[r²SCAN] Ca2AgZnF8 [P-1]: hole mass (at 6° from [1−10]) = 4.5 m_e, hole mass (at 5° from [11−1]) = 18 m_e